We ran RPBE on interstitial B in Ni (Fm-3m) (in the lowest form on its migration path) and found that its m_loc (solute) is 0.0 Bohr magnetons and its difference in total spin moment between the defective and perfect supercells, M(defect) − M(perfect) is -2.5 Bohr magnetons.
We ran RPBE on a S substitutional (S_Co) in hcp Co (No. 194) and found that its m_loc (solute) is 0.1 Bohr magnetons and its difference in total spin moment between the defective and perfect supercells, M(defect) − M(perfect) is -1.7 Bohr magnetons.